compound, method, remark, theoretical energy gap including band tails [eV]
amorphous La0.51Al0.26Si0.14Ta0.09O1.66, HSE06, a learned potential made the glass, 5.467
amorphous Al0.55Si0.45O1.725, r2SCAN, a learned potential made the glass, 4.337
amorphous Si0.54Sr0.31Ti0.08Ta0.07O1.725, HSE06, a learned potential made the glass, 4.772
amorphous La0.46Si0.39Ta0.15OxNy (N/(N+O) = 0.39), HSE06, a learned potential made the glass, 3.827
amorphous Si0.58Y0.42OxNy (N/(N+O) = 0.37), HSE06, a learned potential made the glass, 4.389
amorphous Si0.49Sr0.3La0.11Mg0.1O1.545, HSE06, a learned potential made the glass, 5.474
amorphous Sr0.5Si0.38Ta0.12O1.56, HSE06, a learned potential made the glass, 5.340
amorphous Si0.57La0.43OxNy (N/(N+O) = 0.12), HSE06, a learned potential made the glass, 4.992